Computed values

r²SCAN run on hexagonal Mg₂Cu₃Ge (#194) finished: ΔHf = -0.2 eV per atom
PBEsol+D3(BJ) run on tetragonal ZnCd₂S₂Se (#107) (remark: doubtful: it includes the strain energy of another functional's geometry) finished: ΔHf = -0.5 eV per atom
MACE-MPA-0 (machine-learned potential) run on orthorhombic PtCoAl (#62) finished: ΔHf = -0.6 eV per atom
HSE06 run on Li7Cu (Pmmm) (remark: doubtful: it includes the strain energy of another functional's geometry) finished: ΔHf = 0.0 eV per atom
WC run on Sc2HfO (P63/mmc) (remark: doubtful: it includes the strain energy of another functional's geometry) finished: ΔHf = -1.5 eV per atom
HSE06 run on tetragonal Ta₂CrZn (#123) finished: ΔHf = 0.2 eV per atom
MACE-MPA-0 (machine-learned potential) run on monoclinic ZrPt₂Se₄Te₂ (#8) (remark: doubtful: it includes the strain energy of another functional's geometry) finished: ΔHf = -0.6 eV per atom
MACE-MPA-0 (machine-learned potential) run on monoclinic Ta₄ReSe₁₀ (#8) (remark: doubtful: it includes the strain energy of another functional's geometry) finished: ΔHf = -0.7 eV per atom
TM run on trigonal BaRuPtO₆ (#163) (remark: doubtful: it includes the strain energy of another functional's geometry) finished: ΔHf = -1.3 eV per atom
HSE06 run on tetragonal Rb₂HgSnSe₄ (#121) finished: ΔHf = -0.8 eV per atom
r²SCAN run on SrAu3Ga (P4/nmm) finished: ΔHf = -0.6 eV per atom
BLYP run on tetragonal CdSnP₂ (#115) finished: ΔHf = -0.1 eV per atom; vs lab value: CdSnP2 (I-42d): formation enthalpy = -89.8 kJ/mol